amorphous In-Ga-Zn oxide (In:Ga:Zn = 3:2:1), In atom (bonded to 6 O at 2.09 to 2.44 Å), defect-free, quenched sample 4
functional: r²SCAN with semicore states
remark: such values missed their lab check, which had only other elements; a learned potential made the glass
¹¹⁵In nuclear quadrupole coupling constant (C_Q): -191 MHz

amorphous oxide with a metal composition of In:Ga:Zn = 2:1:3, In atom (bonded to 5 O; 2.80 Å from the defect) at an O vacancy holding two H (charge 0; as two H on metals; the missing O was bonded to 4 In; nearest metals In at 2.2 Å, In at 2.3 Å, In at 2.4 Å, In at 2.8 Å and Zn at 3.0 Å)
functional: LAK on r²SCAN geometries
remark: such values missed their lab check, which had only other elements; a learned potential made the glass; the sign means little, as η is near 1
¹¹⁵In nuclear quadrupole coupling constant (C_Q): -344 MHz

amorphous In-Ga-O with In:Ga = 1:2, In atom (bonded to 6 O; to 5 O without the defect; 3.02 Å from the defect) at an O vacancy with two H 3.5 and 4.1 Å away (charge 0; as two H on metals; the missing O was bonded to 1 In and 2 Ga; the metals nearest to the vacant site are Ga at 2.0 Å, In at 2.0 Å, Ga at 2.3 Å, In at 3.0 Å and In at 3.5 Å)
functional: HSE06 on r²SCAN geometries
remark: such values missed their lab check, which had only other elements; a learned potential made the glass
¹¹⁵In nuclear quadrupole coupling constant (C_Q): -179 MHz

amorphous oxide with a metal composition of In:Ga:Zn = 5:1:6, In atom (bonded to 5 O; to 6 O without the defect; 3.39 Å from the defect) at interstitial H (charge +1; as a hydroxyl; nearest metals In at 2.6 Å, Zn at 2.7 Å, In at 2.8 Å, In at 2.8 Å and Ga at 2.9 Å)
functional: HSE06 on r²SCAN geometries
remark: such values missed their lab check, which had only other elements; a learned potential made the glass
¹¹⁵In nuclear quadrupole coupling constant (C_Q): 226 MHz

amorphous oxide with a metal composition of In:Ga:Zn = 10:1:1, In atom (bonded to 6 O; 3.92 Å from the defect) at interstitial H (charge -1; as H on metal; nearest metals In at 1.8 Å, Zn at 2.7 Å, In at 2.9 Å, In at 3.3 Å and Ga at 3.3 Å)
functional: LAK on r²SCAN geometries
remark: such values missed their lab check, which had only other elements; a learned potential made the glass; the structure isn't a minimum in HSE06; usually not the lowest form at this charge
¹¹⁵In nuclear quadrupole coupling constant (C_Q): -193 MHz

InGaZnO4 (amorphous, low density, 5.53 g/cm³), In atom (bonded to 4 O; to 5 O without the defect; 3.31 Å from the defect) at an O vacancy with one H 2.7 Å away (charge -1; as H on metal; the missing O was bonded to 2 In and 1 Zn; the metals nearest to the vacant site are Zn at 1.7 Å, In at 1.7 Å, In at 2.3 Å, Zn at 3.2 Å and In at 3.3 Å)
functional: HSE06 on r²SCAN geometries
remark: such values missed their lab check, which had only other elements; a learned potential made the glass; metals trap two of the electrons, and in HSE06 such forms are almost never as stable as charge +1; the sign means little, as η is near 1
¹¹⁵In nuclear quadrupole coupling constant (C_Q): -249 MHz

amorphous In-Ga-O with In:Ga = 2:1, In atom (bonded to 6 O at 2.01 to 2.32 Å), defect-free, melt-quenched sample 6
functional: r²SCAN with semicore states
remark: such values missed their lab check, which had only other elements; a learned potential made the glass
¹¹⁵In nuclear quadrupole coupling constant (C_Q): -387 MHz

amorphous oxide with a metal composition of In:Ga:Zn = 4:1:1, In atom (bonded to 6 O; 2.65 Å from the defect) at interstitial H (charge -1; as a hydroxyl; nearest metals Zn at 2.4 Å, In at 2.7 Å, In at 3.1 Å, Ga at 3.1 Å and Ga at 3.2 Å)
functional: LAK on r²SCAN geometries
remark: such values missed their lab check, which had only other elements; a learned potential made the glass; it may ionize in a larger cell; metals trap two of the electrons, and in HSE06 such forms are almost never as stable as charge +1; includes a lasting rearrangement of the glass
¹¹⁵In nuclear quadrupole coupling constant (C_Q): 140 MHz

amorphous In-Ga-Zn oxide (In:Ga:Zn = 3:1:1), In atom (bonded to 4 O and 1 H; to 5 O without the defect; 1.77 Å from the defect) at an O vacancy holding one H (charge -1; as H on metal; the missing O was bonded to 2 In and 2 Zn; nearest metals Zn at 1.7 Å, In at 1.9 Å, Zn at 2.2 Å, In at 2.4 Å and Zn at 3.3 Å)
functional: HSE06 on r²SCAN geometries
remark: such values missed their lab check, which had only other elements; a learned potential made the glass; it may ionize in a larger cell; metals trap two of the electrons, and in HSE06 such forms are almost never as stable as charge +1
¹¹⁵In nuclear quadrupole coupling constant (C_Q): 226 MHz

amorphous In-Ga-O with In:Ga = 3:1, In atom (bonded to 5 O at 2.06 to 2.16 Å) (the lower in coupling of 2 such), defect-free, melt-quenched sample 7
functional: r²SCAN with semicore states
remark: such values missed their lab check, which had only other elements; a learned potential made the glass
¹¹⁵In nuclear quadrupole coupling constant (C_Q): 192 MHz

amorphous In-Zn oxide (In:Zn = 1:2), In atom (bonded to 6 O; 3.26 Å from the defect) at interstitial H (charge -1; as H on metal; nearest metals Zn at 1.6 Å, In at 1.8 Å, Zn at 2.4 Å, Zn at 2.9 Å and Zn at 3.1 Å)
functional: LAK on r²SCAN geometries
remark: such values missed their lab check, which had only other elements; a learned potential made the glass; usually not the lowest form at this charge; the sign means little, as η is near 1
¹¹⁵In nuclear quadrupole coupling constant (C_Q): 160 MHz

amorphous In-Zn oxide (In:Zn = 5:1), In atom (bonded to 6 O; to 5 O without the defect; 3.95 Å from the defect) at an O vacancy with one H 4.1 Å away (charge +1; as H on metal; the missing O was bonded to 4 In; the metals nearest to the vacant site are In at 2.2 Å, In at 2.3 Å, In at 2.5 Å, In at 2.7 Å and Zn at 2.9 Å)
functional: HSE06 on r²SCAN geometries
remark: such values missed their lab check, which had only other elements; a learned potential made the glass
¹¹⁵In nuclear quadrupole coupling constant (C_Q): 264 MHz